* Σ5 (110)/(7-10)[001] asymmetric tilt grain boundary in fcc Al: DFT (r2SCAN) min. Al-Al interatomic distance, d$_{min}$ 2.54 Å
* Al substituting for Sc at the Σ11 (113)[1-10] symmetric tilt grain boundary in L12 Al3Sc, 1.81 solute atoms per nm²: DFT (r2SCAN) min. Al-Al interatomic distance, d$_{min}$ 2.73 Å, nearest-neighbour Al–Sc spacing (minimum) 2.80 Å, Bader charge on the aluminum solute -0.08 e, additional expansion perpendicular to the boundary plane vs. the clean boundary -0.10 Å
* Σ17 (530)[001] symmetric tilt grain boundary in CsCl-type RhAl: DFT (r2SCAN) min. Al-Al interatomic distance, d$_{min}$ 2.67 Å, nearest-neighbour Al–Rh spacing (minimum) 2.44 Å, min. Rh-Rh interatomic distance, d$_{min}$ 2.67 Å
* Σ27 (115)[1-10] symmetric tilt grain boundary in CsCl-type RuAl: DFT (r2SCAN) min. Al-Al interatomic distance, d$_{min}$ 2.65 Å, nearest-neighbour Al–Ru spacing (minimum) 2.37 Å, min. Ru-Ru interatomic distance, d$_{min}$ 2.50 Å
* Σ17 (410)[001] symmetric tilt grain boundary in CsCl-type NiAl: DFT (r2SCAN) min. Al-Al interatomic distance, d$_{min}$ 2.57 Å, nearest-neighbour Al–Ni spacing (minimum) 2.39 Å, min. Ni-Ni interatomic distance, d$_{min}$ 2.36 Å